Simulation summary

- Si(100)-(2×1), with one F on each dimer atom, etch step (*Ge)SiF3 + HF(g) → *GeH + SiF4(g) (HF breaking the last Si-Ge back bond; once the site has reacted with 2 F2; Ge in place of three of the site's Si neighbours), 1.18 nm² cell: HSE06-D3(BJ)//r2SCAN+rVV10 (remark: not checked against measurements) ΔE_ads before reaction (negative if bound) -0.34 eV, net reaction energy including product desorption, relative to the separated reactants -1.14 eV